First-principles data

With HSEsol, we obtain for a two-dimensional (2D) nanosheet of silicon phosphide (SiP) a calculated band gap of 2.10 eV. Calculations on VCo2Si3 (R3m) with r2SCAN+rVV10 yield a calculated band gap of 0.00 eV. Calculations on Sc6Ru4FeCo (Pmmm) (1 + 1 superlattice) with DFT (PBEsol) yield a calculated band gap of 0.00 eV. Calculations on Fe2Co2PtNi (P6/mmm) (2 + 2 superlattice) with DFT (PBEsol) yield a calculated band gap of 0.00 eV. With DFT (PBEsol), we obtain for Ti3Ag3Pt2 (R-3m) (2 + 2 superlattice) a calculated band gap of 0.00 eV. Calculations on MnCo2Sn (Fm-3m) with PBEsol+DMFT yield a calculated band gap of 0.00 eV. With HSE06@PBE, we obtain for CdHgS2 (R3m) a calculated band gap of 1.04 eV. Calculations on SnGeSe4 (P2221) (4 + 4 superlattice) with DD-PBE0 yield a calculated band gap of 2.28 eV. Calculations on TaMoVCrC2 (Pm) (1 + 1 superlattice) with DFT (PBEsol) yield a calculated band gap of 0.00 eV. With PBEsol+D3(BJ), we obtain for a two-dimensional (2D) nanosheet of Ga2TeSe (two layers, turned 180°, Se over a hollow) a calculated band gap of 0.96 eV. With RS-DDH, we obtain for Mg2STe (I-42d) a calculated band gap of 3.69 eV. Calculations on Ga2BiSb (P-4m2) (3 + 3 superlattice) with HSE06 hybrid DFT yield a calculated band gap of 0.00 eV. Calculations on In2Ga2AsPSb2 (P2) (2 + 2 superlattice) with HSE06 hybrid DFT yield a calculated band gap of 0.37 eV. Calculations on barium carbide (BaC2) (C2/m) with HSE06 hybrid DFT yield a calculated band gap of 3.40 eV. Calculations on Sc4As2BiSb (R-3m) (1 + 1 superlattice) with HSE06 hybrid DFT yield a calculated band gap of 0.00 eV. Calculations on MgIrRuCoC (Pmmm) (3 + 3 superlattice) with DFT (PBEsol) yield a calculated band gap of 0.00 eV.